- ThPt2B2C [I4/mmm]: DFT (r2SCAN) shear modulus 101 GPa, Young's modulus E 265 GPa
- perovskite LaWN3: DFT (PBE) shear modulus 56.9 GPa, Young's modulus E 154 GPa